Computed values

crystal	system	method	remark	result
non-crystalline InGaZnO4	Zn atom (bonded to 4 O; 2.60 Å from the defect) at interstitial H (charge -1; as a hydroxyl; nearest metals Ga at 2.6 Å, Zn at 2.6 Å, Zn at 2.7 Å, In at 3.0 Å and Ga at 3.2 Å)	r2SCAN	such values missed their lab check; a learned potential made the glass; it may ionize in a larger cell; metals trap two of the electrons, and in HSE06 such forms are almost never as stable as charge +1; includes a lasting rearrangement of the glass	QCC C_Q for Zn-67 24.1 MHz; EFG asymmetry parameter η 0.83
amorphous In-Ga-Zn oxide (In:Ga:Zn = 1:3:6)	O atom (bonded to 1 Ga and 2 Zn at 1.80 to 1.89 Å), defect-free, quenched sample 2	r2SCAN	such values missed their lab check; a learned potential made the glass	¹⁷O quadrupolar coupling constant C_Q 3.09 MHz; EFG asymmetry parameter η 0.89
amorphous In-Ga-Zn-O (In:Ga:Zn = 1:1:4)	In atom (bonded to 6 O at 2.10 to 2.30 Å), pristine, quenched model 2	r2SCAN with semicore states	such values missed their lab check, which had only other elements; a learned potential made the glass	QCC C_Q for In-115 -174 MHz
Hf substituting for one Si atom in the outermost atomic layer of Si-terminated NbSi2(10-12)	-	r2SCAN+rVV10 on rescaled rev-vdW-DF2 geometries	the same calculation in rev-vdW-DF2 missed its lab check on pure metals	substitution energy of Hf for Si relative to bulk Hf and bulk Si 1.32 eV; E_seg (vs. equivalent site 4.1 Å deep, negative when this site is preferred) -0.17 eV